{"compound": "anatase (TiO2)", "system": "under biaxial strain of +1.5% in the (110) plane", "method": "DFT-PBEsol", "out-of-plane strain ε_⊥ for the (110) orientation [%]": -1.639}
{"compound": "tetragonal Al2BAs3", "space_group": "I-4m2", "system": "under biaxial strain of -0.5% in the (110) plane", "method": "DFT-PBEsol", "out-of-plane strain ε_⊥ for the (110) orientation [%]": 0.487}
{"compound": "tetragonal CsO2", "space_group": "I4/mmm", "system": "+1% biaxial strain in the (110) plane", "method": "DFT (r2SCAN)", "out-of-plane strain ε_⊥ for the (110) orientation [%]": -0.287}
{"compound": "rock-salt NaBr", "space_group": "Fm-3m", "system": "-1.5% biaxial strain in the (110) plane", "method": "DFT (r2SCAN)", "remark": "doubtful", "out-of-plane strain ε_⊥ for the (110) orientation [%]": 0.869}
{"compound": "tetragonal AlBN2", "space_group": "P-4m2", "system": "under biaxial strain of +2% in the (110) plane", "method": "DFT-PBEsol", "out-of-plane strain ε_⊥ for the (110) orientation [%]": -1.929}
{"compound": "beta-cristobalite SiO2", "space_group": "I-42d", "system": "under biaxial strain of -1.5% in the (110) plane", "method": "DFT (r2SCAN)", "out-of-plane strain ε_⊥ for the (110) orientation [%]": 0.195}
{"compound": "tetragonal KLiSe", "space_group": "P4/nmm", "system": "under biaxial strain of +0.75% in the (110) plane", "method": "DFT-PBEsol", "out-of-plane strain ε_⊥ for the (110) orientation [%]": -0.367}
{"compound": "tetragonal ordered Ge0.25Si0.75", "space_group": "P-4m2", "system": "under biaxial strain of +1.2% in the (110) plane", "method": "DFT (r2SCAN)", "out-of-plane strain ε_⊥ for the (110) orientation [%]": -0.863}
{"compound": "MoSi2-type OsAl2", "system": "under biaxial strain of -1% in the (110) plane", "method": "DFT-PBEsol", "out-of-plane strain ε_⊥ for the (110) orientation [%]": 0.489}
{"compound": "tetragonal B2NP", "space_group": "I-42d", "system": "under biaxial strain of +0.5% in the (110) plane", "method": "DFT-PBEsol", "out-of-plane strain ε_⊥ for the (110) orientation [%]": -0.140}
{"compound": "tetragonal InBN2", "space_group": "P-4m2", "system": "under biaxial strain of +1% in the (110) plane", "method": "DFT-PBEsol", "out-of-plane strain ε_⊥ for the (110) orientation [%]": -1.052}
{"compound": "zincblende ZnTe", "system": "under biaxial strain of -1% in the (110) plane", "method": "DFT-PBEsol", "remark": "doubtful", "out-of-plane strain ε_⊥ for the (110) orientation [%]": 0.902}